Computed values

Compound	Symmetry	Case	Method	Remark	Result
KLaTe2 (potassium lanthanum telluride)	R-3m	lanthanum vacancy defect, in the growth that favours it most	r2SCAN+rVV10 with HSE06 band edges	further charges may be stable	defect formation energy at mid-gap 2.16 eV
silver subfluoride (Ag2F)	-	Al at infinite dilution	r2SCAN meta-GGA	it replaces Ag; with a chemical potential of -0.2 eV for the replaced atom	impurity solution energy relative to its pure element -3.03 eV
BaAl2O7B2	R32	barium vacancy defect	r2SCAN with HSE06 band edges	further charges may be stable	transition level ε(-/2-) measured from the VBM 2.44 eV; transition level ε(-/2-) measured down from the CBM 3.95 eV
TiRuP (titanium ruthenium phosphide)	P-62m	Ru–Ti antisite pair, charge: 0	r2SCAN meta-GGA	-	formation energy of a pair of neighbouring anti-site defects 1.70 eV
ZrFe2Si2	I4/mmm	(101) surface, ending in Si over Fe	r2SCAN meta-GGA	-	mean in-plane tensile surface stress 0.6 N/m
monoclinic ZrO2	P21/c	C on O's site next to Nb on Zr's site	HSE06 hybrid DFT	-	E_bind for EF at midgap (energy released on pairing) 0.12 eV; E_bind for EF at the CBM (energy released on pairing) -0.41 eV; E_bind for neutral defects (energy released on pairing) 1.79 eV
CePt	Cmcm	(010) surface, ending in Ce over Pt	r2SCAN meta-GGA	-	work function Φ 2.58 eV
SrAl2Se4 (strontium aluminum selenide)	Cccm	substitutional iron on the aluminum site	HSE06 hybrid DFT	-	transition level ε(0/-) measured from the VBM 1.62 eV; transition level ε(0/-) measured down from the CBM 2.48 eV; transition level ε(-/2-) measured from the VBM 3.89 eV; transition level ε(-/2-) measured down from the CBM 0.21 eV
B20 FeGe	P213	P at infinite dilution	r2SCAN meta-GGA	it replaces Ge	enthalpy of dissolution per solute atom at saturation 0.37 eV; volume change -3.8 Å³ per solute atom
Ca3Si8P14	P21/c	Se on P's site, site 4e at 0.41 0.1 0.29	r2SCAN with HSE06 band edges	-	transition level ε(+/0) measured from the VBM 1.04 eV; transition level ε(+/0) measured down from the CBM 0.49 eV; transition level ε(0/-) measured from the VBM 1.14 eV; transition level ε(0/-) measured down from the CBM 0.39 eV
MgCd4Te5 (magnesium cadmium telluride)	R3m	cadmium self-interstitial	r2SCAN+rVV10 with HSE06 band edges	-	unpaired electron count at charge +2 0.00; unpaired electron count at charge +1 1; unpaired electron count at charge 0 0.00
(10-10) C14 Laves phase Fe2Ta surface	-	top layer a half-occupied layer of Fe, then 2 Fe and Ta2Fe	r2SCAN meta-GGA	-	mean in-plane tensile surface stress 2.4 N/m